## Na₂CdOTe (P4/mmm)
SevenNet-0 (machine-learned potential) results
elastic tensor component C44: 29.53 GPa
VRH Poisson's ratio: 0.312
vL (polycrystal): 3.934 km/s
transverse acoustic velocity vT in polycrystalline form: 2.058 km/s
θD^el: 252.1 K

## Li2Be2PBi (P4mm)
PET-OMat-S (machine-learned potential) results
elastic tensor component C44: 29.47 GPa
VRH Poisson's ratio: 0.322
vL (polycrystal): 4.011 km/s
transverse acoustic velocity vT in polycrystalline form: 2.053 km/s
θD^el: 271.1 K

## LiGaSi (P63/mmc)
PET-MAD-S 1.6 (machine-learned potential) results
elastic tensor component C44: 6.72 GPa
VRH Poisson's ratio: 0.285
vL (polycrystal): 4.971 km/s
transverse acoustic velocity vT in polycrystalline form: 2.726 km/s
θD^el: 339.6 K

## Ca₂AgSn (Fm3̄m)
r2SCAN meta-GGA results
elastic tensor component C44: 35.20 GPa
VRH Poisson's ratio: 0.308